Computed values

HSE06 gives missing oxygen atom in amorphous Ga-Sn-Zn oxide with Ga, Sn and Zn in the atomic ratio 1:2:4 (remark: a learned potential made the glass; not checked against measurements) a SD over sites of the lowest one-hop vacancy diffusion barrier, charge state +2 of 0.36 eV. HSE06 (relaxed in HSE06) gives Cl interstitial in amorphous In-Ga-Zn-O (In:Ga:Zn = 1:4:1) (remark: a learned potential made the glass; not checked against measurements; a lower hop is often missed; one hop doesn't show how mobile it is) a standard deviation over sites of the lowest single-hop barrier for Cl migration, charge -1 of 0.59 eV. HSE06 (relaxed in HSE06) predicts that missing oxygen atom in amorphous In-Ga-Zn oxide with In, Ga and Zn in the atomic ratio 4:2:3 (remark: a learned potential made the glass; not checked against measurements) has a SD over sites of the lowest one-hop vacancy diffusion barrier, charge state +2 of 0.28 eV. HSE06 (relaxed in HSE06) gives O-site vacancy in 5:1 In:Y amorphous oxide (cation atomic ratio) (remark: a learned potential made the glass; not checked against measurements) a SD over sites of the lowest one-hop vacancy diffusion barrier, charge state +2 of 0.40 eV.